- Pr3InN [No. 221]: GGA-PBEsol DOS near EF (about ±0.2 eV) 4.907 states/eV per atom, near-EF spin polarization 87.82 %, largest local magnetic moment (spin contribution) 1.983 μ_B